r²SCAN gives Hf₄CoP (space group P4/mcc) an average frequency weighted by the Hf partial VDOS of 111 1/cm, an average frequency weighted by the Co partial VDOS of 174 1/cm and an average frequency weighted by the P partial VDOS of 260 1/cm.
r2SCAN+U gives TmFeO3 (space group Pnma) an average frequency weighted by the Tm partial VDOS of 129 1/cm, an average frequency weighted by the Fe partial VDOS of 263 1/cm and an average frequency weighted by the O partial VDOS of 426 1/cm.
r2SCAN+rVV10 gives Pt₂SeS₃ (space group C2/m) an average frequency weighted by the Pt partial VDOS of 153 1/cm, an average frequency weighted by the Se partial VDOS of 184 1/cm and an average frequency weighted by the S partial VDOS of 295 1/cm.
r2SCAN+rVV10 gives Si₂Se₃S (space group Cm) an average frequency weighted by the Si partial VDOS of 375 1/cm, an average frequency weighted by the Se partial VDOS of 142 1/cm and an average frequency weighted by the S partial VDOS of 253 1/cm.
r2SCAN+U gives MgMn2WO6 (space group P21/c) an average frequency weighted by the Mg partial VDOS of 325 1/cm, an average frequency weighted by the Mn partial VDOS of 171 1/cm, an average frequency weighted by the W partial VDOS of 183 1/cm and an average frequency weighted by the O partial VDOS of 433 1/cm.
r²SCAN gives Bi₂Ge₃O₉ (space group P6₃/m) an average frequency weighted by the Bi partial VDOS of 106 1/cm, an average frequency weighted by the Ge partial VDOS of 300 1/cm and an average frequency weighted by the O partial VDOS of 444 1/cm.
r2SCAN+U predicts that InCr(BO₃)₂ (space group R3̄) has an average frequency weighted by the In partial VDOS of 170 1/cm, an average frequency weighted by the Cr partial VDOS of 322 1/cm, an average frequency weighted by the B partial VDOS of 901 1/cm and an average frequency weighted by the O partial VDOS of 536 1/cm.
r2SCAN+rVV10 predicts that YbOBr (space group P4/nmm) has a ⟨ωph⟩ of 228 1/cm, a Debye temperature from the mean lattice vibrational frequency of 437 K, a width of the largest phonon bandgap of 165 1/cm, a zero-point energy of 42.3 meV/atom and an isochoric specific heat capacity (298 K) of 0.243 J/(g K).
r2SCAN+U predicts that Ni₃Cr₂O₈ (space group C222₁) has an average frequency weighted by the Ni partial VDOS of 218 1/cm, an average frequency weighted by the Cr partial VDOS of 383 1/cm and an average frequency weighted by the O partial VDOS of 445 1/cm.
r2SCAN+U predicts that AgFeO₄ (space group P1̄) has a ⟨ωph⟩ of 343 1/cm, a Debye temperature from the mean lattice vibrational frequency of 658 K, a width of the largest phonon bandgap of 570 1/cm, a zero-point energy of 63.7 meV/atom and an isochoric specific heat capacity (298 K) of 0.514 J/(g K).
r²SCAN predicts that Er₂Cu(SO₄)₂(TeO₃)₂ (space group P1̄) has an average frequency weighted by the Er partial VDOS of 128 1/cm, an average frequency weighted by the Cu partial VDOS of 207 1/cm, an average frequency weighted by the Te partial VDOS of 188 1/cm, an average frequency weighted by the S partial VDOS of 687 1/cm and an average frequency weighted by the O partial VDOS of 481 1/cm.
r2SCAN+rVV10 predicts that Bi₂Sn₂Te₅ (space group P3̄m1) has an average frequency weighted by the Bi partial VDOS of 66 1/cm, an average frequency weighted by the Sn partial VDOS of 76 1/cm and an average frequency weighted by the Te partial VDOS of 89 1/cm.
r2SCAN+U gives K2Fe(SO4)2·2H2O (space group P-1) an average frequency weighted by the K partial VDOS of 123 1/cm, an average frequency weighted by the Fe partial VDOS of 195 1/cm, an average frequency weighted by the H partial VDOS of 1705 1/cm, an average frequency weighted by the S partial VDOS of 676 1/cm and an average frequency weighted by the O partial VDOS of 479 1/cm.
r²SCAN gives PdSeO₃ (space group Pnma) an average frequency weighted by the Pd partial VDOS of 186 1/cm, an average frequency weighted by the Se partial VDOS of 251 1/cm and an average frequency weighted by the O partial VDOS of 448 1/cm.
r²SCAN predicts that HfTi₇N₈ (space group Fm3̄m) has an average frequency weighted by the Hf partial VDOS of 160 1/cm, an average frequency weighted by the Ti partial VDOS of 243 1/cm and an average frequency weighted by the N partial VDOS of 527 1/cm.
r²SCAN predicts that CaY2O4 (space group Pnma) has an average frequency weighted by the Ca partial VDOS of 190 1/cm, an average frequency weighted by the Y partial VDOS of 198 1/cm and an average frequency weighted by the O partial VDOS of 376 1/cm.
r2SCAN+rVV10 gives K₂YbMgBi₂ (space group P4̄m2) an average frequency weighted by the K partial VDOS of 94 1/cm, an average frequency weighted by the Yb partial VDOS of 86 1/cm, an average frequency weighted by the Mg partial VDOS of 181 1/cm and an average frequency weighted by the Bi partial VDOS of 68 1/cm.
r²SCAN gives Ca₆RuO₈ (space group Fm3̄m) an average frequency weighted by the Ca partial VDOS of 238 1/cm, an average frequency weighted by the Ru partial VDOS of 233 1/cm and an average frequency weighted by the O partial VDOS of 385 1/cm.
r2SCAN+U gives CrZrTaO6 (space group P42nm) an average frequency weighted by the Cr partial VDOS of 303 1/cm, an average frequency weighted by the Zr partial VDOS of 213 1/cm, an average frequency weighted by the Ta partial VDOS of 169 1/cm and an average frequency weighted by the O partial VDOS of 454 1/cm.
r2SCAN+rVV10 predicts that Sn3WO6 (space group C2/c) has an average frequency weighted by the Sn partial VDOS of 121 1/cm, an average frequency weighted by the W partial VDOS of 194 1/cm and an average frequency weighted by the O partial VDOS of 419 1/cm.
r²SCAN gives AgSc(CO3)2 (space group C2/c) an average frequency weighted by the Ag partial VDOS of 83 1/cm, an average frequency weighted by the Sc partial VDOS of 258 1/cm, an average frequency weighted by the C partial VDOS of 1002 1/cm and an average frequency weighted by the O partial VDOS of 509 1/cm.
r2SCAN+U gives helvite (Be₃Mn₄Si₃O₁₂S) an average frequency weighted by the Be partial VDOS of 672 1/cm, an average frequency weighted by the Mn partial VDOS of 190 1/cm, an average frequency weighted by the Si partial VDOS of 596 1/cm, an average frequency weighted by the O partial VDOS of 519 1/cm and an average frequency weighted by the S partial VDOS of 241 1/cm.
r²SCAN gives pyrochlore Er₂Ru₂O₇ an average frequency weighted by the Er partial VDOS of 122 1/cm, an average frequency weighted by the Ru partial VDOS of 249 1/cm and an average frequency weighted by the O partial VDOS of 447 1/cm.
r²SCAN predicts that RbYO₂ (space group R3̄m) has an average frequency weighted by the Rb partial VDOS of 98 1/cm, an average frequency weighted by the Y partial VDOS of 189 1/cm and an average frequency weighted by the O partial VDOS of 351 1/cm.
r2SCAN+U predicts that maricite-type AgMnVO₄ has an average frequency weighted by the Ag partial VDOS of 85 1/cm, an average frequency weighted by the Mn partial VDOS of 167 1/cm, an average frequency weighted by the V partial VDOS of 396 1/cm and an average frequency weighted by the O partial VDOS of 406 1/cm.
r²SCAN gives SiN2 (space group Pa-3) an average frequency weighted by the Si partial VDOS of 514 1/cm and an average frequency weighted by the N partial VDOS of 746 1/cm.
r2SCAN+rVV10 predicts that Sn₄As₃ (space group R3̄m) has an average frequency weighted by the Sn partial VDOS of 92 1/cm and an average frequency weighted by the As partial VDOS of 130 1/cm.
r²SCAN gives L21 MgNi₂Sn an average frequency weighted by the Mg partial VDOS of 271 1/cm, an average frequency weighted by the Ni partial VDOS of 135 1/cm and an average frequency weighted by the Sn partial VDOS of 139 1/cm.
r²SCAN gives TiNiSi-type MnCoGe an average frequency weighted by the Mn partial VDOS of 172 1/cm, an average frequency weighted by the Co partial VDOS of 219 1/cm and an average frequency weighted by the Ge partial VDOS of 206 1/cm.
r²SCAN predicts that L12 TiPt₃ (space group Pm3̄m) has an average frequency weighted by the Ti partial VDOS of 197 1/cm and an average frequency weighted by the Pt partial VDOS of 120 1/cm.
r2SCAN+U predicts that ZnAlCrO₄ (space group Imma) has an average frequency weighted by the Zn partial VDOS of 196 1/cm, an average frequency weighted by the Al partial VDOS of 418 1/cm, an average frequency weighted by the Cr partial VDOS of 337 1/cm and an average frequency weighted by the O partial VDOS of 511 1/cm.
r2SCAN+rVV10 gives PtSeS (space group P21/m) an average frequency weighted by the Pt partial VDOS of 149 1/cm, an average frequency weighted by the Se partial VDOS of 185 1/cm and an average frequency weighted by the S partial VDOS of 291 1/cm.